With HISS, we obtain for O vacancy with added Cl near the amorphous Al₂O₃/amorphous InGaZnO₄ interface (1.2 Å deep in a-Al₂O₃, measured from interface 1) (remark: one site in one model; includes a wider rearrangement of the stack; not checked against measurements) an E_bind of Cl (isolated-atom reference, positive = stable against loss of the atom), same charge +1 with and without the atom of 4.09 eV.